SrNb₄O₆ (001) (P4/mmm)/C (110) (Fd3̄m) contact, coincidence cell 3 by r²SCAN+rVV10 with HSE06 band edges (remark: this method failed a lab check: a barrier's change between two metals on one substrate) => electron barrier 3.98 eV, hole barrier 1.33 eV
Ag₃Sn (100) (Pmmn)/LaInO₃ (110) (Pnma) contact by r²SCAN+rVV10 with HSE06 band edges (remark: this method failed a lab check: a barrier's change between two metals on one substrate) => electron barrier 1.72 eV, hole barrier 2.63 eV
Ag (111) (Fm3̄m)/TbN (100) (Fm3̄m) contact by r²SCAN+rVV10 with HSE06 band edges (remark: this method failed a lab check: a barrier's change between two metals on one substrate; 4f levels left out) => electron barrier -0.186 eV, hole barrier 0.916 eV
P-31c Ti3O(0001) on F-43m GaSb(111)A by r²SCAN+rVV10 with HSE06 band edges (remark: this method failed a lab check: a barrier's change between two metals on one substrate) => electron barrier 0.370 eV, hole barrier 0.244 eV
Fm-3m Cu(111) on I-42d AgInTe2(001), fit 3 by r²SCAN+rVV10 with HSE06 band edges (remark: this method failed a lab check: a barrier's change between two metals on one substrate) => electron barrier 0.540 eV, hole barrier 0.257 eV
Pt (111) (Fm3̄m)/HfSe₂ (0001) (P3̄m1) contact, coincidence cell 2 by r²SCAN+rVV10 with HSE06 band edges (remark: this method failed a lab check: a barrier's change between two metals on one substrate) => electron barrier 0.239 eV, hole barrier 0.760 eV
Ir₂P (111) (Fm3̄m)/BaSe (100) (Fm3̄m) contact by r²SCAN+rVV10 with HSE06 band edges (remark: this method failed a lab check: a barrier's change between two metals on one substrate) => electron barrier 1.00 eV, hole barrier 1.66 eV
I4/mcm Fe2B(101) on P-3m1 La2O2Se(01-11) by r²SCAN+rVV10 with HSE06 band edges (remark: this method failed a lab check: a barrier's change between two metals on one substrate) => electron barrier 1.29 eV, hole barrier 1.97 eV
Ni₃Se₂ (011̄2) (R32)/MgB₇ (010) (Imma) contact by r²SCAN+rVV10 with HSE06 band edges (remark: this method failed a lab check: a barrier's change between two metals on one substrate) => electron barrier 1.65 eV, hole barrier 0.499 eV
HfO₂ (101) (tetragonal zirconia structure) covered by Ag (001) by r²SCAN+rVV10 with HSE06 band edges => electron barrier 1.95 eV
Zr-ended SrZrO₃ (101) (orthorhombic perovskite type) covered by Rh (111) by r²SCAN+rVV10 with HSE06 band edges => electron barrier 2.45 eV
TiGe₂ (010) (Fddd)/CaMg₂As₂ (0001) (P3̄m1) contact by r²SCAN+rVV10 with HSE06 band edges (remark: this method failed a lab check: a barrier's change between two metals on one substrate) => electron barrier 1.24 eV, hole barrier 0.602 eV
Pm-3m SmRh(100) on Fm-3m KBr(100) by r²SCAN+rVV10 with HSE06 band edges (remark: this method failed a lab check: a barrier's change between two metals on one substrate; 4f levels left out) => electron barrier 1.37 eV, hole barrier 4.14 eV
VTc (100) (Pm3̄m)/AgTaF₆ (001) (P4₂/mcm) contact by r²SCAN+rVV10 with HSE06 band edges (remark: this method failed a lab check: a barrier's change between two metals on one substrate) => electron barrier 1.26 eV, hole barrier 3.94 eV
LaNi₂ (110) (Fd3̄m)/Y₂O₃ (110) (Ia3̄) contact by r²SCAN+rVV10 with HSE06 band edges (remark: this method failed a lab check: a barrier's change between two metals on one substrate) => electron barrier 1.36 eV, hole barrier 4.32 eV
Ti (101̄0) (P6₃/mmc)/Ba₂ZrO₄ (001) (I4/mmm) contact by r²SCAN+rVV10 with HSE06 band edges (remark: this method failed a lab check: a barrier's change between two metals on one substrate) => electron barrier 0.198 eV, hole barrier 4.41 eV
InAs (100)–ZrGe₂ interface by r²SCAN with HSE06 band edges (remark: this method failed a lab check: a barrier's change between two contacts on one III–V crystal; this method failed a lab check: a barrier's change between two nitrides or other such compounds on Si or Ge) => electron barrier -0.237 eV, hole barrier 0.486 eV
Cu (110)/monolayer MoSe₂ by r²SCAN+rVV10 with HSE06 band edges (remark: this method failed a lab check: a barrier's change between two contacts, against spectra) => electron barrier 0.593 eV, hole barrier 1.21 eV
RhSi (110) (P2₁3)/AlF₃ (101̄4) (R3̄c) contact by r²SCAN+rVV10 with HSE06 band edges (remark: this method failed a lab check: a barrier's change between two metals on one substrate) => electron barrier 3.53 eV, hole barrier 7.22 eV
Pt (100) (Fm3̄m)/BiOBr (001) (P4/nmm) contact by r²SCAN+rVV10 with HSE06 band edges (remark: this method failed a lab check: a barrier's change between two metals on one substrate) => electron barrier -0.291 eV, hole barrier 3.09 eV
K (110) (Im3̄m)/RbO (011) (Immm) contact by r²SCAN+rVV10 with HSE06 band edges (remark: this method failed a lab check: a barrier's change between two metals on one substrate) => electron barrier 1.95 eV, hole barrier 1.55 eV
P-3m1 Ta2C(01-11) on I-42m Cu2CdSiTe4(103) by r²SCAN+rVV10 with HSE06 band edges (remark: this method failed a lab check: a barrier's change between two metals on one substrate) => electron barrier 0.436 eV, hole barrier 0.704 eV
P63/mmc ScTe(10-10) on P-3m1 CaZn2P2(0001) by r²SCAN+rVV10 with HSE06 band edges (remark: this method failed a lab check: a barrier's change between two metals on one substrate) => electron barrier 0.501 eV, hole barrier 0.995 eV
Fm-3m TiN(100) on I4/mmm Nd2O2Te(103) by r²SCAN+rVV10 with HSE06 band edges (remark: this method failed a lab check: a barrier's change between two metals on one substrate; 4f levels left out) => electron barrier 0.537 eV, hole barrier 1.64 eV
Sb (011̄2)/monolayer MoTe₂ by r²SCAN+rVV10 with HSE06 band edges (remark: this method failed a lab check: a barrier's change between two contacts, against spectra) => electron barrier 0.603 eV, hole barrier 0.773 eV
ZrSi₂ (021) (Cmcm)/CsGeI₃ (112̄0) (R3m) contact by r²SCAN+rVV10 with HSE06 band edges (remark: this method failed a lab check: a barrier's change between two metals on one substrate) => electron barrier 0.718 eV, hole barrier 0.350 eV
TaN (110)/monolayer MoTe₂ by r²SCAN+rVV10 with HSE06 band edges (remark: this method failed a lab check: a barrier's change between two contacts, against spectra) => electron barrier 0.439 eV, hole barrier 0.937 eV
Ni (100) (Fm3̄m)/NdBO₃ (101) (Pnma) contact by r²SCAN+rVV10 with HSE06 band edges (remark: this method failed a lab check: a barrier's change between two metals on one substrate; 4f levels left out) => electron barrier 2.74 eV, hole barrier 3.68 eV
HfN (100) (Fm3̄m)/K₂HgO₂ (001) (I4/mmm) contact by r²SCAN+rVV10 with HSE06 band edges (remark: this method failed a lab check: a barrier's change between two metals on one substrate) => electron barrier 1.70 eV, hole barrier 1.58 eV
ScAl₃ (111) (Pm3̄m)/ThO₂ (111) (Fm3̄m) contact, coincidence cell 2 by r²SCAN+rVV10 with HSE06 band edges (remark: this method failed a lab check: a barrier's change between two metals on one substrate) => electron barrier 1.97 eV, hole barrier 4.06 eV
Ti₃Al (0001) (P6₃/mmc)/Ba₂ZrS₄ (001) (I4/mmm) contact by r²SCAN+rVV10 with HSE06 band edges (remark: this method failed a lab check: a barrier's change between two metals on one substrate) => electron barrier -1.33 eV, hole barrier 2.69 eV
monolayer InSe on Ta2Se by r²SCAN+rVV10 with HSE06 band edges (remark: this method failed a lab check: a barrier's change between two contacts, against spectra) => electron barrier 0.0796 eV, hole barrier 2.33 eV